{"compound": "clean W(110)", "system": "reaction Al(iBu)3 → Al(iBu)2* + iBu* (Al(iBu)3 = triisobutylaluminium) at a full inhibitor layer of butanethiol (bound by BuSH → C4H9S* + ½ H2; 6.1 per nm²), 1.48 nm² cell, gas at 10 Pa", "method": "transition-state theory on r2SCAN+rVV10", "remark": "not checked against measurements; from a constrained structure, not a true saddle; with estimated vibrations", "log10 of the frequency factor for reaction of the adsorbed molecule in s⁻¹ at 250 °C": 11.8, "lg(k/s⁻¹) for the reaction starting from the adsorbed state, 250 °C": -95.5}
{"compound": "clean Cu(111)", "system": "reaction Ru(EtCp)2 → Ru(EtCp)* + EtCp* (Ru(EtCp)2 = bis(ethylcyclopentadienyl)ruthenium) at a full inhibitor layer of 1,2-ethanedithiol (bound by ethanedithiol → C2H5S2* + ½ H2; 6.1 per nm²), 1.48 nm² cell, gas at 10 Pa", "method": "transition-state theory on r2SCAN+rVV10", "remark": "not checked against measurements; a surface atom is drawn up, over an unknown barrier; from a constrained structure, not a true saddle; with estimated vibrations", "log10 of the frequency factor for reaction of the adsorbed molecule in s⁻¹ at 250 °C": 13.9, "lg(k/s⁻¹) for the reaction starting from the adsorbed state, 250 °C": -17.1}